Computed values

Q: What does DFT-r2SCAN give for Cs₃NbSe₃Te in R3m?
A: The E_form is -1.29 eV per atom.

Q: What does SCAN+rVV10 give for BaCa3Pd in Pm-3m?
A: The E_form is -0.33 eV per atom.

Q: What does optB88-vdW give for ordered Hg₀.₅Cd₀.₅Te in Pmc2₁ (remark: doubtful: it includes the strain energy of another functional's geometry)?
A: The E_form is -0.22 eV per atom.

Task: estimate the vdW-DF3-opt1 result for Ti₃InZn₂ in P4/mmm (remark: doubtful: it includes the strain energy of another functional's geometry).
Answer: E_form -0.21 eV per atom